DFT results

| crystal | case | method | remark | reacting H-N distance at the transition state [Å] | reacting Hf-O distance at the transition state [Å] | reacting O-H distance at the transition state [Å] | reacting Hf-N distance at the transition state [Å] |
|---|---|---|---|---|---|---|---|
| amorphous HfO₂ surface bearing 6.7 OH groups per nm² | reaction O-H* + HfCp(NMe2)3 → O-Hf(C5H5)(NMe2)2* + HNMe2 (HfCp(NMe2)3 = (cyclopentadienyl)tris(dimethylamido)hafnium) at a full inhibitor layer of CF3COOH (bound by CF3COOH + OH* → C2O2F3* + H2O; 4.2 per nm²), lateral cell area: 1.19 nm² | r2SCAN+rVV10 | an unconfirmed saddle; one patch of a glass that a learned potential made | 1.10 | 3.32 | 1.48 | 2.25 |